Computed values

Formula, Symmetry, Theory, Remark, Result
Ga₃AlN₄, "P4̄3m, #215", PET-MAD-S 1.6+D3(BJ) (machine-learned potential), without LO-TO splitting, highest zone-center phonon frequency 716 cm-1
CoVCrO₄, "Imma, #74", PBE+U, -, largest spin moment on one atom 2.940 μB
AlB₃N₄, "Imm2, #44", PBE+D3(BJ), -, lattice constant a 2.639 Å; lattice constant b 12.72 Å; lattice constant c 4.710 Å; density 2.424 g/cm³; mean distance to the nearest neighbour 1.500 Å; shortest distance from Al to its first shell of neighbours 1.663 Å
SrFe₂ZrO₆, "P4/mmm, #123", DFT (LDA), -, density of states within about 0.2 eV of the Fermi level 0.560 states/eV per atom; spin polarisation near the Fermi level -57.46 %; largest spin moment on one atom 1.412 μB